DFT results

compound  space group  method  result
GaSeBr  P3m1, No. 156  r2SCAN+D4  exfoliation energy 13.8 meV/Å²
CuGeSbTe  P3m1, No. 156  r2SCAN+rVV10  net magnetic moment 0.00 μB per atom